Simulation summary

| Compound | Symmetry | Case | lab value | Method | Remark | Electron affinity (EA) [eV] |
|---|---|---|---|---|---|---|
| stannous sulfide (SnS) | Pnma | (010) slab, film 4.0 angstroms in thickness | SnS (Pnma): electron affinity 3.65 eV (single crystal, 300 K, XPS and IPES) | WC | - | 3.85 |
| monoclinic AlNbO4 | C2/m | (001) surface, 18.5 Å film | - | GGA-PBE | - | 3.63 |
| gallium monophosphide (GaP) | - | thin film exposing the (10-10) face, roughly 10 Å in thickness, outermost P sites occupied by As | - | PBE0@PBE | - | 3.16 |
| HgZnSeTe | R3m | (11-20) surface, 4.2 Å film | - | DFT-LDA | - | 3.85 |
| KO3Cl phase II | R3m | (11-20) surface, 17.1 Å film | - | r²SCAN | - | 0.96 |
| MgV2O6 | C2/m | (110) surface, 6.4 Å film | - | r²SCAN | - | 4.95 |
| ilmenite CdSnO3 | R-3 | (0001) surface, 20.0 Å film | - | GGA-PBEsol | - | 5.08 |
| zinc-blende CdSe | F-43m | (110) surface, 6.6 Å film | CdSe (wurtzite, P63mc): electron affinity 4.95 eV (300 K) | GGA-PBEsol | - | 4.15 |
| GeSiCSn | R3m | (11-20) slab, film 7.5 angstroms in thickness | - | GGA-PBE | - | 4.28 |
| zirconium(IV) oxide (ZrO2) | Pca21 | (100) slab, film 13.3 angstroms in thickness | ZrO2 (phase not stated): electron affinity 2.4 eV | GGA-PBE | - | 3.55 |
| Sn3SSe5 | R3 | nanosheet, 1-layer | - | RPBE+D3 | doubtful | 5.30 |
| silver gallate (AgGaO2) | P3m1 | (11-20) slab, film 8.0 angstroms in thickness | - | GGA-PBE | doubtful: the cells may differ in a second way, such as a distortion that only some of them made, so their differences needn't come from the stated change | 5.32 |
| vacancy-ordered double perovskite Cs2SnCl6 | Fm-3m | (111) surface, 6.0 Å film | - | GGA-PBEsol | - | 3.87 |
| CaBe2CS | P3m1 | (11-20) slab, film 3.4 angstroms in thickness | - | WC | - | 1.20 |
| Ga2TeSe | - | nanosheet | - | HSE06@PBE | - | 3.52 |
| Al2PBr | - | nanosheet | - | HSEsol | - | 4.23 |
| aluminium nitride (AlN) | - | (10-10) slab, film 5.4 angstroms in thickness | AlN (wurtzite, P63mc): electron affinity 1.9 eV (298 K) | GGA-PBE | - | 3.12 |
| Sn2SSe3 | P21/m | nanosheet, 1-layer | - | PBE+D3(BJ) | - | 5.21 |
| MgZnTe2 | P3m1 | (11-20) slab, film 8.9 angstroms in thickness | - | GGA-PBE | - | 3.40 |
| In2SeS | P-3m1 | nanosheet, 2 monolayers | - | PBE+D2 | - | 4.81 |
| TiSi2O6 | C2/c | (001) slab, film 5.0 angstroms in thickness | - | GGA-PBEsol | - | 6.66 |
| Ba2ZnO3 | C2/c | (001) slab, film 18.7 angstroms in thickness | - | DFT-LDA | - | 1.28 |
| Li4NH | I41/a | (001) surface, 4.9 Å film | - | LAK | - | 1.48 |
| N-phase sodium metaniobate | - | (11-20) slab, film 8.1 angstroms in thickness | - | GGA-PBE | - | 4.33 |